First-principles data

When an In atom (bonded to 5 O; to 6 O without the defect; 3.49 Å from the defect) at an O vacancy holding one H (charge +1; as H on metal; the missing O was bonded to 1 In and 3 Zn; nearest metals Zn at 1.9 Å, Zn at 2.3 Å, In at 2.6 Å, Zn at 2.9 Å and Ga at 3.2 Å) in a-InGaZnO4 cooled at a rate of 270 × 10¹² K/s is calculated with LAK on r2SCAN geometries (remark: such values missed their lab check, which had only other elements; a learned potential made the glass; includes a lasting rearrangement of the glass), the nuclear quadrupole interaction constant C_Q(¹¹⁵In) is 347 MHz.